[DFT (LDA)] Nb2V4N3 [C2]: density of states within about 0.2 eV of the Fermi energy = 0.540 states/eV per atom
[SCAN+rVV10] PbSTe [P63mc], on the lattice of SnSTe: density of states within about 0.2 eV of the Fermi energy = 0.779 states/eV per atom
[DFT-r2SCAN] BaPtSi3 [I4mm, #107]: density of states within about 0.2 eV of the Fermi energy = 0.315 states/eV per atom
[DFT-HSE06] L12 TaRh3 [Pm-3m, #221], -3.6% axial strain in the [110] direction: density of states within about 0.2 eV of the Fermi energy = 0.334 states/eV per atom, mean Fermi velocity ⟨vF⟩ = 7.101 10⁵ m/s, energy relative to the unstrained structure = 30.35 meV atom⁻¹, uniaxial stress σ (positive in tension) = -19.77 GPa
[DFT-r2SCAN] CaHfCu2 [P4/mmm, #123]: density of states within about 0.2 eV of the Fermi energy = 0.680 states/eV per atom, mean Fermi velocity ⟨vF⟩ = 3.773 10⁵ m/s, direction-averaged Drude plasma frequency = 4.241 eV, bare in-plane plasma frequency ωp,ab = 4.909 eV, c-axis Drude plasma frequency = 2.401 eV, ⟨ρλ⟩ (orientational average) = 13.38 10⁻¹⁶ Ω m²
[r²SCAN+rVV10] Hf4PdHg [P4/mmm, #123]: density of states within about 0.2 eV of the Fermi energy = 0.600 states/eV per atom
[AM05+U] TiO [P-62m], -0.8% biaxial strain in the (10-10) plane: density of states within about 0.2 eV of the Fermi energy = 0.112 states/eV per atom, energy relative to the unstrained structure = 2.081 meV atom⁻¹, mean in-plane stress (negative in compression) = -3.570 GPa
[mBEEF] VMg3Se4 [P-43m, #215]: density of states within about 0.2 eV of the Fermi energy = 0.803 states/eV per atom, DOS spin polarization near EF = 100 %, largest local spin magnetic moment μ_spin = 2.544 Bohr magnetons